First-principles data

formula & symmetry & system & functional & remark & result \\
\hline
Cu2In intermetallic & Fd-3m, no. 227 & - & r²SCAN & doubtful: the average over energy may be far from the value at the Fermi level itself, and can even change the other way & density of states within about 0.2 eV of the Fermi energy 0.223 states/eV per atom \\
Cr7Al2 intermetallic & P-3m1, no. 164 & - & GGA-PBEsol & - & density of states within about 0.2 eV of the Fermi energy 0.777 states/eV per atom; Voigt–Reuss–Hill shear modulus 102.4 GPa; polycrystalline Young's modulus (Hill) 266.9 GPa; C11 366.4 GPa; C12 174.7 GPa; C13 134.8 GPa \\
FeGaGe (iron gallium germanide) & F-43m, no. 216 & - & GGA-PBEsol & - & density of states within about 0.2 eV of the Fermi energy 0.836 states/eV per atom; mean magnitude of the group velocity on the Fermi surface 4.256 10⁵ m/s \\
Mg2ZrN2 (magnesium zirconium nitride) & P-3m1, no. 164 & uniaxial strain ε = -1% along [0001] & HSE & - & density of states within about 0.2 eV of the Fermi energy 0.168 states/eV per atom; elastic strain energy 1.051 meV/atom; uniaxial stress σ (positive in tension) -2.437 GPa \\
ScZrRhCu intermetallic & F-43m, no. 216 & +2.25% (001) biaxial strain & GGA-PBEsol & - & density of states within about 0.2 eV of the Fermi energy 0.760 states/eV per atom; mean magnitude of the group velocity on the Fermi surface 3.810 10⁵ m/s; elastic strain energy 7.411 meV/atom; average in-plane stress (tensile positive) 3.126 GPa \\
YHf2N3 (yttrium hafnium nitride) & I4/mmm, no. 139 & - & MS0 & - & density of states within about 0.2 eV of the Fermi energy 0.234 states/eV per atom \\
HfNbSe2Te2 & P-3m1 & on the lattice of HfTiSe2Te2 & r2SCAN+D3(BJ) & - & density of states within about 0.2 eV of the Fermi energy 0.541 states/eV per atom \\
Sc2RuNi intermetallic & Fm-3m, no. 225 & - & LDA & - & density of states within about 0.2 eV of the Fermi energy 0.425 states/eV per atom; mean magnitude of the group velocity on the Fermi surface 4.446 10⁵ m/s; Voigt–Reuss–Hill shear modulus 61.47 GPa; polycrystalline Young's modulus (Hill) 162.5 GPa; C11 230.4 GPa; C12 113.4 GPa \\
TaRh4Al5 & P4/mmm & on the lattice of TaNi4Al5 & HISS+SOC & - & density of states within about 0.2 eV of the Fermi energy 0.213 states/eV per atom \\
SrMg3Cu2 intermetallic & P6/mmm, no. 191 & - & HSE & - & density of states within about 0.2 eV of the Fermi energy 0.514 states/eV per atom \\
Nb1 P2 Sb2 Ti3 & P3m1, no. 156 & - & GGA-PBEsol & - & density of states within about 0.2 eV of the Fermi energy 0.414 states/eV per atom; Voigt–Reuss–Hill shear modulus 79.94 GPa; polycrystalline Young's modulus (Hill) 199.6 GPa; C11 208.8 GPa; C12 82.42 GPa; C13 101.4 GPa \\
Mg2La2Ag3AuGa2 & C2 & - & r2SCAN+SOC & - & density of states within about 0.2 eV of the Fermi energy 0.622 states/eV per atom \\
As3 B3 In2 Sb2 & Imm2, no. 44 & under 16 GPa & HSE & - & density of states within about 0.2 eV of the Fermi energy 0.298 states/eV per atom \\
Pd2Ga3 intermetallic & P-3m1, no. 164 & - & WC & - & density of states within about 0.2 eV of the Fermi energy 0.286 states/eV per atom \\
PtTe (platinum telluride) & P6_3/mmc, no. 194 & - & r2SCAN-L & - & density of states within about 0.2 eV of the Fermi energy 0.587 states/eV per atom; mean magnitude of the group velocity on the Fermi surface 5.899 10⁵ m/s \\
WMoSi2 & P21/m & - & GGA-PBEsol & - & density of states within about 0.2 eV of the Fermi energy 0.146 states/eV per atom; Voigt–Reuss–Hill shear modulus 135.4 GPa; polycrystalline Young's modulus (Hill) 342.1 GPa; Hill-averaged Poisson ratio 0.264; longitudinal wave velocity of the polycrystalline aggregate 6.486 km/s; aggregate shear-wave velocity VS 3.675 km/s \\
AlZrIn6 intermetallic & P4/mmm, no. 123 & at the lattice parameters of MgZrIn6 & HSE & - & density of states within about 0.2 eV of the Fermi energy 0.378 states/eV per atom \\
Li3Ga intermetallic & Fm-3m, no. 225 & at the lattice parameters of Li3Au & WC & - & density of states within about 0.2 eV of the Fermi energy 0.385 states/eV per atom; mean magnitude of the group velocity on the Fermi surface 8.275 10⁵ m/s \\
As2 N1 Sr4 & I4/mmm, no. 139 & at the lattice parameters of Sr4Au2N & HISS & - & density of states within about 0.2 eV of the Fermi energy 0.642 states/eV per atom \\
ZrAgIn2 & P4/mmm & - & HSE & - & density of states within about 0.2 eV of the Fermi energy 0.289 states/eV per atom; mean magnitude of the group velocity on the Fermi surface 7.301 10⁵ m/s; Voigt–Reuss–Hill shear modulus 50.17 GPa; polycrystalline Young's modulus (Hill) 127.8 GPa; C11 144.8 GPa; C12 69.44 GPa \\
Hf4W & I4/m & - & vdW-DF3-opt1 & - & density of states within about 0.2 eV of the Fermi energy 1.213 states/eV per atom \\
BaAuCuZn intermetallic & R3m, no. 160 & - & HSEsol & - & density of states within about 0.2 eV of the Fermi energy 0.428 states/eV per atom; mean magnitude of the group velocity on the Fermi surface 7.084 10⁵ m/s \\
B1 CrC & - & -0.8% (110) biaxial strain & r²SCAN & - & density of states within about 0.2 eV of the Fermi energy 0.516 states/eV per atom; mean magnitude of the group velocity on the Fermi surface 2.580 10⁵ m/s; spin polarization near the Fermi level 74.55 %; max. atomic spin moment ms 1.999 μB; elastic strain energy 1.571 meV/atom; average in-plane stress (tensile positive) -3.623 GPa \\
TiNi2As2 & P-3m1 & - & r2SCAN+rVV10 & - & density of states within about 0.2 eV of the Fermi energy 0.751 states/eV per atom \\